Mo(CO)6/m-HfO2(-111) (clean surface), undissociated, 0.76 molecules/nm² / r²SCAN+rVV10 / deformation energy of the surface: 1.54 eV / E_def(adsorbate): 1.97 eV / E_int between the deformed adsorbate and surface: -5.04 eV / ΔEc,nl on adsorption (nonlocal dispersion term): -0.63 eV